Simulation summary

When vanadium substituting for Ti in dititanium nitride (P42/mnm) is calculated with r2SCAN (remark: not checked against measurements), the defect formation energy of dissolved V, chemical potentials fixed by bulk V and bulk Ti is 0.69 eV.